With r²SCAN, we obtain for Sm₂FeIr₃ (R-3m) a bulk elastic modulus of 172 GPa.
Calculations on γ-Y$_2$Si$_2$O$_7$ with r²SCAN yield a bulk elastic modulus of 143 GPa. Experimentally, it has a bulk modulus of 112 GPa (γ, ceramic).